We ran r²SCAN on an In atom (bonded to 5 O at 2.10 to 2.23 Å) in low-density amorphous InGaZnO4 (5.24 g/cm³) (defect-free, quenched sample 4) (remark: such values missed their lab check, which had only other elements; a learned potential made the glass) and found that its ¹¹⁵In quadrupolar coupling constant C_Q is 315 MHz and its EFG tensor asymmetry is 0.44.